| Compound | Symmetry | Functional | ΔH_f [eV/atom] |
|---|---|---|---|
| Ta5Ge3 | I4/mcm | DFT-r2SCAN | -0.42 |